DFT results

rVV10 run on Ti6Co4CuAg (space group I4/mmm) finished: density of states within about 0.4 eV of the Fermi level = 1.172 states/eV per atom, spin polarisation near the Fermi level = 19.85 %, largest spin moment on one atom = 0.806 μB
DFT-PBEsol run on Ba2STe (space group P4/mmm) finished: calculated band gap = 1.6 eV
GAM run on ScCuSe2 (space group P-421m) finished: lowest optical phonon at the zone centre (negative if imaginary) = 42.70 cm⁻¹
DFT-PBEsol run on Sc2BiSe (space group R-3m) finished: density = 6.915 g/cm³, mean distance to the nearest neighbour = 2.779 Å, lattice constant a = 3.963 Å, lattice constant c = 20.01 Å, mean distance from the Sc site to its 6 nearest neighbours = 2.836 Å